[LAK on r²SCAN geometries] amorphous InGaZnO4 of low density (4.75 g/cm³), Ga atom (bonded to 5 O; 2.73 Å from the defect) at an O vacancy (charge +2; the missing O was bonded to 3 In and 1 Ga; nearest metals In at 2.4 Å, In at 2.6 Å, Ga at 2.7 Å, In at 3.0 Å and Zn at 3.6 Å) (remark: such values missed their lab check; a learned potential made the glass; the structure isn't a minimum in HSE06; includes a lasting rearrangement of the glass): quadrupole coupling C_Q of ⁷¹Ga = -21.2 MHz
[HSE06 on r²SCAN geometries] Ga₂O₃ with an amorphous structure, Ga atom (bonded to 4 O; to 5 O without the defect; 2.24 Å from the defect) at an O vacancy (charge 0; the missing O was bonded to 4 Ga; nearest metals Ga at 1.4 Å, Ga at 2.0 Å, Ga at 2.1 Å, Ga at 2.2 Å and Ga at 3.4 Å) (remark: such values missed their lab check; a learned potential made the glass): quadrupole coupling C_Q of ⁷¹Ga = -18.0 MHz